## I-42d CuAlTe2(110) on Fm-3m PbSe(110)
r2SCAN+rVV10 with HSE06 band edges results
remark: this method missed its lab check
hole barrier from CuAlTe2 into PbSe: 0.00 eV
electron barrier from PbSe into CuAlTe2: 1.96 eV

## PdHg4 (Im-3m)
r2SCAN meta-GGA results
Vzz(Hg): -44.4 ×10²¹ V/m²
Hg-site field-gradient asymmetry parameter: 0.00
magnitude of the Hg quadrupole coupling constant: 415 MHz
highest-frequency Hg NQR line: 208 MHz

## CsNaOs2O8 (P-3m1), 189Os Mössbauer spectrum
r2SCAN meta-GGA results
Os Mössbauer quadrupole coupling constant e²qQ: 19.25 mm/s
Vzz(Os): 27.0 ×10²¹ V/m²
Os-site field-gradient asymmetry parameter: 0.13

## orthorhombic VCrIrPt (Pmmm, #47)
r2SCAN meta-GGA results
Vzz(Ir): 5.98 ×10²¹ V/m²
Ir-site field-gradient asymmetry parameter: 0.95
magnitude of the Ir quadrupole coupling constant: 118 MHz
highest-frequency Ir NQR line: 67.2 MHz

## orthorhombic Nb14RhPt (Cmmm, #65)
r2SCAN meta-GGA results
Vzz(Pt): 20.4 ×10²¹ V/m²
Pt-site field-gradient asymmetry parameter: 0.47

## Ba2MgAg (R3m)
r2SCAN+rVV10 results
Mg–Ag nearest-neighbor distance: 2.81 Å
Ba–Ag nearest-neighbor distance: 3.61 Å
Ba–Mg nearest-neighbor distance: 3.61 Å

## hexagonal V4MoS8 (P63/mmc, #194)
r2SCAN meta-GGA results
per-axis rms displacement of V atoms from equilibrium at 298 K: 0.064 Å
per-axis rms displacement of Mo atoms from equilibrium at 298 K: 0.066 Å
per-axis rms displacement of S atoms from equilibrium at 298 K: 0.071 Å

## SrLaCu (Pmma)
r2SCAN meta-GGA results
D(EF): 0.77 per eV per atom
unrenormalised electronic heat capacity coefficient: 5.43 mJ/(mol K²)

## orthorhombic ZnSiN2 (Pna21, #33), native N interstitial
r2SCAN with HSE06 band edges results
(−3/−1) level relative to the valence band maximum: 4.82 eV
(−3/−1) level's depth below the conduction band minimum: 0.04 eV

## tetragonal TlFe(AsO4)2 (I-4m2, #119)
r2SCAN+SOC results
Fe orbital magnetic moment (spin quantization axis along [110]): 0.018 Bohr magnetons
Fe orbital magnetic moment (spin quantization axis along [1 −1 0]): 0.018 Bohr magnetons

## monoclinic La2Pd6AuB (C2/m, #12)
r2SCAN meta-GGA results
magnitude of the Au quadrupole coupling constant: 525 MHz
highest-frequency Au NQR line: 264 MHz

## rhombohedral Y3ScO6 (R-3, #148), native Sc interstitial, at the chemical potential limit most favorable to the defect
r2SCAN with HSE06 band edges results
E_form (EF at midgap): -1.17 eV

## LaFe4Al (Cmmm)
r2SCAN+SOC results
MAE/V: 0.23 MJ/m³
magnetic anisotropy energy (MAE): 0.035 meV per magnetic atom

## Ru2VSi (Fm-3m)
r2SCAN0 results
formation energy: -1.06 eV/atom

## tetragonal Ca2GeSiN4 (I-4, #82), P dopant on a Si site
r2SCAN with HSE06 band edges results
(−3/−2) level's depth below the conduction band minimum: 0.23 eV

## monoclinic Ba8RhAu2 (C2/m, #12)
r2SCAN+rVV10 results
N(EF): 0.74 per eV per atom

## triclinic C9H5N (P-1, #2)
r2SCAN+rVV10 shifted to the HSE06 gap results
Abbe number (νd): 12

## hexagonal LaMg15 (P-6m2, #187)
r2SCAN meta-GGA results
Ranganathan–Ostoja-Starzewski anisotropy index: 4.3

## Hf2Al (I4/mcm), neutral Hf vacancy, Hf-rich
r2SCAN meta-GGA results
remark: ends as Al on Hf's site beside a vacancy of Al
formation energy: 2.53 eV

## post-perovskite MgGeO3 (Cmcm, #63), native Ge interstitial
r2SCAN with HSE06 band edges results
zero-phonon line for electron capture in charge state +3: 2.62 eV

## CsFeBr4 (Pnma)
r2SCAN+SOC results
Fe orbital magnetic moment (spin quantization axis along b): 0.065 Bohr magnetons
orbital moment μL of Fe for spins parallel to the c axis: 0.063 Bohr magnetons

## Ni4Rh2Pt3 (C2/m)
r2SCAN+SOC results
MAE/V: 1.65 MJ/m³
magnetic anisotropy energy (MAE): 0.20 meV per magnetic atom
μ₀H_a: 6.3 T
κ (magnetic hardness): 2.20
upper bound on (BH)_max: 85 kJ/m³

## double perovskite Sr2CoNbO6 (Fm-3m, #225), T = 600 K
r2SCAN+U results
phonon frequency at which cumulative κ_lat reaches 50% of the total: 135 cm^-1
phonon frequency at which cumulative κ_lat reaches 90% of the total: 389 cm^-1

## orthorhombic Sb4Se3S3 (Pmc21, #26)
r2SCAN+SOC results
remark: The undoped crystal's own electrons and holes change the coefficient by 10 μV/K or more up to 10¹⁸ per cm³ at 900 K, and the second set's often at heavier doping and lower temperature too. Those values hang on the gap, and on giving electrons and holes the same relaxation time. r2SCAN usually makes a gap too narrow. HSE06 gives these bands a gap of 1.40 eV
Seebeck coefficient Sb of the undoped material at 600 K: 3 uV/K

## AgZn on InGaP2(001)
r2SCAN meta-GGA results
specific interfacial energy: 0.61 J/m^2

## Pd3PtSb2 (Cmc21)
r2SCAN meta-GGA results
Vzz(Pt): -7.45 ×10²¹ V/m²
Pt-site field-gradient asymmetry parameter: 0.91

## triclinic Fe2Ni7Zn2 (P-1, #2)
r2SCAN+SOC results
MAE/V: 0.24 MJ/m³
magnetic anisotropy energy (MAE): 0.021 meV per magnetic atom
μ₀H_a: 0.67 T
κ (magnetic hardness): 0.61
upper bound on (BH)_max: 165 kJ/m³

## triclinic SrGeO3 (P-1, #2), Al dopant on a Ge site, Wyckoff 2i, x = 0.24, y = 0.2, z = 0.86, growth conditions giving the defect its lowest formation energy
r2SCAN with HSE06 band edges results
E_form (EF at midgap): 0.92 eV

## tetragonal AlSbO4 (I41md, #109)
r2SCAN meta-GGA results
remark: signs depend on the cell's orientation
electronic contribution to the Pockels coefficient r33: -0.19 pm/V

## SrLaZn3 (Cmcm)
r2SCAN meta-GGA results
nearest-neighbour Zn–Zn distance: 2.61 Å
La–Zn nearest-neighbor distance: 3.16 Å
Sr–Zn nearest-neighbor distance: 3.33 Å

## cubic Sr5Ir6O18 (Im-3, #204), Mössbauer signal from 193Ir nuclei
r2SCAN meta-GGA results
QS(Ir): -4.26 mm/s
Vzz(Ir): -27.6 ×10²¹ V/m²
Ir-site field-gradient asymmetry parameter: 0.01

## monoclinic CsRb3Hg2Pb2 (Pm, #6)
r2SCAN meta-GGA results
magnitude of the Hg quadrupole coupling constant: 511 MHz
highest-frequency Hg NQR line: 261 MHz